Computed values

r²SCAN+rVV10 run on alpha-cristobalite SiO2 (101) surface, single silanol coverage 4.9 /nm², reaction O-Ge(OMe)3* + Sb(SiMe3)3 → O-Ge(OMe)2(Sb(SiMe3)2)* + SiMe3(OMe) (ligand swap with a co-reactant; following O-H* + Ge(OMe)4 → O-Ge(OMe)3* + MeOH; the grafted Ge is bonded to one O of the surface), 1.63 nm² surface cell finished: Bader net atomic charge on the reacting Ge atom, transition state = 2.00 e, Bader net atomic charge on the reacting O atom, transition state = -1.28 e, Bader net atomic charge on the reacting Sb atom, transition state = -0.50 e, Bader net atomic charge on the reacting Si atom, transition state = 2.67 e